Calculated properties

formula; case; method; remark; ¹⁷O C_Q [MHz]; EFG asymmetry parameter η
amorphous InGaZnO4 (cooled at 270 K/ps); "O atom (bonded to 1 In, 1 Ga and 2 Zn; 3.67 Å from the defect) at interstitial H (charge +1; as a hydroxyl; nearest metals Zn at 2.4 Å, In at 2.6 Å, Ga at 2.6 Å, In at 2.8 Å and In at 2.9 Å)"; DFT-r2SCAN; "such values missed their lab check; a learned potential made the glass"; -2.23; 0.62